When trigonal GaAl2 (space group #164) (under biaxial strain of +2.4% in the (0001) plane, other dimensions fixed) is calculated with PBEsol, the ⟨d_NN⟩ is 2.879 Å.

We ran LDA on BeZn3Hg3S7 (space group R3m) (on the lattice of BeCd3Hg3S7) and found that its ⟨d_NN⟩ is 2.387 Å and its average distance from the Zn site to its 4 nearest neighbors is 2.414 Å.

We ran LDA on a freestanding sheet of BiSbTe3 (biaxial in-plane strain ε = +3.2%) and found that its ⟨d_NN⟩ is 3.027 Å, its vertical distance between the top and bottom atoms is 7.165 Å, its shortest Te nearest-neighbour distance is 2.962 Å and its maximum distance from Te to its first-shell neighbors is 3.206 Å.

When tetragonal Ba2SnTiO6 (space group #139) (cell parameters taken from Pb2SnTiO6) is calculated with PBEsol, the ⟨d_NN⟩ is 2.139 Å and the average distance from the Ba site to its 8 nearest neighbors is 2.836 Å.

We ran PBE on L11 CuPt (space group #166) (cell parameters taken from NiPt) and found that its ⟨d_NN⟩ is 2.640 Å and its average distance from the Cu site to its 12 nearest neighbors is 2.678 Å.

We ran PBE on orthorhombic CdSn2O5 (space group #63) (under biaxial strain of -4.5% in the (001) plane, other dimensions fixed) and found that its ⟨d_NN⟩ is 2.008 Å, its shortest Cd nearest-neighbour distance is 2.101 Å and its maximum distance from Cd to its first-shell neighbors is 2.461 Å.

When hexagonal Ag2GaAlO4 (space group #187) (under biaxial strain of +1.6% in the (10-10) plane, other dimensions fixed) is calculated with PBE, the ⟨d_NN⟩ is 2.030 Å, the shortest Ag nearest-neighbour distance is 2.157 Å and the maximum distance from Ag to its first-shell neighbors is 2.163 Å.

When trigonal Ge2BiAsTe5 (space group #156) (cell parameters taken from Ge2SbAsTe5) is calculated with rev-vdW-DF2, the ⟨d_NN⟩ is 2.963 Å and the average distance from the Bi site to its 6 nearest neighbors is 3.147 Å.

We ran PBEsol on a sheet of Pt3Se4Te2 (+1% biaxial strain in its plane) and found that its ⟨d_NN⟩ is 2.574 Å, its vertical distance between the top and bottom atoms is 12.37 Å, its shortest Te nearest-neighbour distance is 2.617 Å and its maximum distance from Te to its first-shell neighbors is 2.635 Å.

When LaIr3B2 (space group P6/mmm) is calculated with r2SCAN (remark: doubtful), the ⟨d_NN⟩ is 2.382 Å.

We ran PBE on trigonal LiPtO6Cl (space group #149) (cell parameters taken from LiNiO6Cl) and found that its ⟨d_NN⟩ is 1.787 Å and its average distance from the Pt site to its 6 nearest neighbors is 1.945 Å.

When tetragonal Nb2TiN3 (space group #139) (cell parameters taken from Hf2TiN3) is calculated with PBEsol, the ⟨d_NN⟩ is 2.179 Å and the average distance from the Nb site to its 6 nearest neighbors is 2.221 Å.